HSE06-D3(BJ)//r2SCAN+rVV10 predicts that the etch step *AlF3 + HF(g) → *AlF3-F + H (on 1 O) (HF splitting its H-F bond) on fluorinated α-Al2O3(1-102), with 8.2 terminal F and 8.2 bridging F per nm² (1.22 nm² cell) (remark: the saddle covers only a later part of the step; the surface is metastable, as it has a lower form) has a theoretical band gap of the thin slab at the transition state, including surface states of 7.39 eV. HSE06-D3(BJ)//r2SCAN+rVV10 predicts that the etch step (*Si)2(*SiH)SiH + HCl(g) → (*Si)2SiHCl + *SiH2 (HCl breaking the Si-Si dimer bond; doped with As; As in place of a subsurface Si, two bonds from the site) on (2×1)-reconstructed Si(100) surface with each dimer atom capped by a single H (1.18 nm² cell) (remark: a state is metallic, and so sensitive to the k-mesh; for very heavy doping, and the dopant's effect is uncertain by about 0.1 eV; its electronic state is in doubt; its k-points omit Γ, so the gap may be too wide) has a theoretical electronic band gap of the product-adsorbed thin slab, with surface states included of 0.05 eV. HSE06-D3(BJ)//r2SCAN+rVV10 gives the etch step (*Ge)2(*GeH)GeH + HF(g) + H2O(g) → (*Ge)(*GeH)GeHF + *GeH + H2O(g) (HF breaking the Ge-Ge back bond, with H2O as the proton's relay) on (2×1)-reconstructed Ge(100) surface with each dimer atom capped by a single H (1.28 nm² cell) (remark: its k-points omit Γ, so the gap may be too wide) a theoretical pre-reaction bandgap of the thin slab with surface states of 1.75 eV, an energy of the highest occupied state of the initial slab, referenced to vacuum of -5.11 eV, a slab LUMO energy vs. vacuum before the reaction step of -3.36 eV, a theoretical band gap of the thin slab at the transition state, including surface states of 1.61 eV, a theoretical gap between the highest occupied and lowest unoccupied levels of the thin slab, surface states included, after the step and loss of any gaseous product of 1.77 eV and a highest occupied energy level of the slab relative to vacuum after the reaction step and removal of any gaseous product of -5.39 eV. HSE06-D3(BJ)//r2SCAN+rVV10 predicts that the reaction N-H* + SiH3(NMe2) → N-SiH3* + HNMe2 (first ligand exchange) on β-phase Si₃N₄(0001) at coverages of 6.0 NH₂ nm⁻² and 6.0 NH nm⁻² (1.50 nm² cell) has a theoretical pre-reaction bandgap of the thin slab with surface states included of 4.14 eV, an energy of the slab's highest occupied state with respect to vacuum prior to reaction of -4.86 eV, an energy of the slab's lowest unoccupied state relative to the vacuum level before reaction of -0.72 eV, a theoretical thin-slab band gap including surface states at the transition state of 4.25 eV, a theoretical E_gap (thin slab, incl. surface states, after reaction, any gas product removed) of 4.34 eV and a slab HOMO energy vs. vacuum after reaction (any gas-phase product removed) of -5.15 eV. HSE06-D3(BJ)//r2SCAN+rVV10 predicts that the reaction Pb (adatom) + Ge (top layer) → Pb (top layer) + Ge (adatom) (incorporation of an adatom) on clean Si(001)-2×1, with its top layer of Ge (2.36 nm² cell) (remark: its k-points omit Γ, so the gap may be too wide) has a theoretical gap of the thin slab with its surface states (with Pb as an adatom) of 1.00 eV, a highest occupied level of the slab (with Pb as an adatom, relative to vacuum) of -5.07 eV, a lowest unoccupied level of the slab (with Pb as an adatom, relative to vacuum) of -4.06 eV, a theoretical gap of the thin slab with its surface states (with Pb in the top layer, and the Ge atom that it displaced as an adatom nearby) of 1.04 eV, a highest occupied level of the slab (with Pb in the top layer, and the Ge atom that it displaced as an adatom nearby, relative to vacuum) of -5.15 eV and a lowest unoccupied level of the slab (with Pb in the top layer, and the Ge atom that it displaced as an adatom nearby, relative to vacuum) of -4.11 eV. HSE06-D3(BJ)//r2SCAN+rVV10 gives the reaction CH3* + H* → CH2* + H2(g) (elimination from an adsorbed fragment; the group's H leaves with the other site's H, and its C atom bonds to that site) at two neighbouring top atoms (Si-CH3 and Si-H) on otherwise H-passivated 4H-SiC (0001) surface (0.98 nm² cell) (remark: its k-points omit Γ, so the gap may be too wide) a theoretical pre-reaction bandgap of the thin slab with surface states included of 3.76 eV, an energy of the slab's highest occupied state with respect to vacuum prior to reaction of -6.37 eV, an energy of the slab's lowest unoccupied state relative to the vacuum level before reaction of -2.62 eV, a theoretical thin-slab band gap including surface states at the transition state of 3.15 eV, a theoretical E_gap (thin slab, incl. surface states, after reaction, any gas product removed) of 3.65 eV and a slab HOMO energy vs. vacuum after reaction (any gas-phase product removed) of -6.31 eV. HSE06-D3(BJ)//r2SCAN+rVV10 gives the reaction O-AlEt2* + H → O-AlEt(CH2CH2)* + H2 (hydrogen abstraction by a radical; following O-H* + AlEt3 → O-AlEt2* + C2H6; the grafted Al is bonded to one O and one OH of the surface) on α-cristobalite SiO₂(101) with a single-silanol surface concentration of 4.9 × 10¹⁴ cm⁻² (1.63 nm² cell) a theoretical pre-reaction bandgap of the thin slab with surface states included of 5.11 eV, an energy of the slab's highest occupied state with respect to vacuum prior to reaction of -6.53 eV, an energy of the slab's lowest unoccupied state relative to the vacuum level before reaction of -1.42 eV, a theoretical thin-slab band gap including surface states at the transition state of 3.00 eV, a theoretical E_gap (thin slab, incl. surface states, after reaction, any gas product removed) of 3.17 eV and a slab HOMO energy vs. vacuum after reaction (any gas-phase product removed) of -4.66 eV. HSE06-D3(BJ)//r2SCAN+rVV10 predicts that the etch step *Al + *NH2 + HCl(g) → *Al-Cl + NH3(g) (HCl turning NH2 into NH3) on (NH₂ + H)/AlN(10-10) (1 NH₂ per top Al site, 1 H per top N site) (0.93 nm² cell) has a theoretical pre-reaction bandgap of the thin slab with surface states of 4.91 eV, an energy of the highest occupied state of the initial slab, referenced to vacuum of -5.93 eV, a slab LUMO energy vs. vacuum before the reaction step of -1.01 eV, a theoretical gap between the highest occupied and lowest unoccupied levels of the thin slab, surface states included, after the step and loss of any gaseous product of 4.82 eV, a highest occupied energy level of the slab relative to vacuum after the reaction step and removal of any gaseous product of -6.29 eV and a slab LUMO energy vs. vacuum after reaction, with any gas-phase product removed of -1.47 eV. HSE06-D3(BJ)//r2SCAN+rVV10 predicts that the etch step HBr(g) → Br (on 3 Y) + H (on 1 O) (HBr splitting its H-Br bond, starting over Y and O) on fluorinated bixbyite Y2O3(111), with 3.1 bridging F per nm² (1.94 nm² cell) has a theoretical pre-reaction bandgap of the thin slab with surface states of 5.15 eV, an energy of the highest occupied state of the initial slab, referenced to vacuum of -6.79 eV, a slab LUMO energy vs. vacuum before the reaction step of -1.63 eV and a theoretical electronic band gap of the product-adsorbed thin slab, with surface states included of 5.20 eV. HSE06-D3(BJ)//r2SCAN+rVV10 predicts that the etch step (*NH)2(*O)Si(OH) + HF(g) → (*NH)(*O)SiF(OH) + *NH2 (HF breaking the Si-N back bond, with a neighbouring group of the surface as the proton's relay) on amorphous Si₂N₂O with 1.7 × 10¹⁴ NH₂/cm², 3.4 × 10¹⁴ OH/cm² and 3.4 × 10¹⁴ NH/cm² (at the Si that starts bonded to O at 1.62, O at 1.66, N at 1.70 and N at 1.73 Å, whose 1.70 Å bond breaks, 1.18 nm² cell) (remark: its edge-sharing tetrahedra may be unusually reactive; one patch of a glass that a learned potential made; one site of one small amorphous model; the surface is metastable, as it has a lower form) has a theoretical electronic band gap of the product-adsorbed thin slab, with surface states included of 5.22 eV. HSE06-D3(BJ)//r2SCAN+rVV10 predicts that the etch step (*Si)Ge(OH)3 + H2O(g) → *SiH + Ge(OH)4(g) (H2O breaking the last Ge-Si back bond; once the site has reacted with 2 H2O) on Si₀.₅Ge₀.₅(100)-(2×1):H (one H per dimer atom) (at the Ge that starts bonded to O at 1.78, O at 1.79, O at 1.80 and Si at 2.39 Å, whose 2.39 Å bond breaks, 1.22 nm² cell) (remark: its k-points omit Γ, so the gap may be too wide; one random arrangement of the alloy; the saddle covers only part of the step) has a theoretical band gap of the thin slab at the transition state, including surface states of 1.84 eV. HSE06-D3(BJ)//r2SCAN+rVV10 gives the reaction PH3(g) → PH2* + H* (dissociative adsorption; PH2 goes to the Ga atom and H to the P atom) at two bonded surface atoms (bare Ga and bare P) on clean GaP(110) (1.25 nm² cell) (remark: its k-points omit Γ, so the gap may be too wide) a theoretical pre-reaction bandgap of the thin slab with surface states included of 2.34 eV, an energy of the slab's highest occupied state with respect to vacuum prior to reaction of -6.03 eV, an energy of the slab's lowest unoccupied state relative to the vacuum level before reaction of -3.69 eV, a theoretical thin-slab band gap including surface states at the transition state of 2.40 eV and a theoretical final-state thin-slab band gap (products adsorbed, surface states included) of 2.38 eV. HSE06-D3(BJ)//r2SCAN+rVV10 predicts that the etch step Br2(g) → Br (on 1 Mg) + Br (on 1 O) (Br2 breaking its Br-Br bond) on bare MgO(100) (1.41 nm² cell) (remark: the product is barely a minimum) has a theoretical electronic band gap of the product-adsorbed thin slab, with surface states included of 1.71 eV. HSE06-D3(BJ)//r2SCAN+rVV10 gives the etch step Cl2(g) → Cl (held as an anion, near the surface but with no covalent bond to it) + Cl (on 3 Mo) (Cl2 breaking its Cl-Cl bond) on monolayer MoS2, with one top S in 16 missing (1.40 nm² cell) (remark: its k-points omit Γ, so the gap may be too wide) a theoretical pre-reaction bandgap of the thin slab with surface states of 1.68 eV, an energy of the highest occupied state of the initial slab, referenced to vacuum of -6.28 eV, a slab LUMO energy vs. vacuum before the reaction step of -4.60 eV and a theoretical electronic band gap of the product-adsorbed thin slab, with surface states included of 1.56 eV. HSE06-D3(BJ)//r2SCAN+rVV10 predicts that the etch step *Ga + *OH + HBr(g) → *Ga-Br + H2O(g) (HBr turning OH into H2O) on (OH + H)/GaN(10-10) (1 OH per top Ga site, 1 H per top N site) (0.99 nm² cell) has a theoretical pre-reaction bandgap of the thin slab with surface states of 3.84 eV, an energy of the highest occupied state of the initial slab, referenced to vacuum of -7.14 eV, a slab LUMO energy vs. vacuum before the reaction step of -3.30 eV, a theoretical gap between the highest occupied and lowest unoccupied levels of the thin slab, surface states included, after the step and loss of any gaseous product of 3.84 eV, a highest occupied energy level of the slab relative to vacuum after the reaction step and removal of any gaseous product of -7.41 eV and a slab LUMO energy vs. vacuum after reaction, with any gas-phase product removed of -3.57 eV.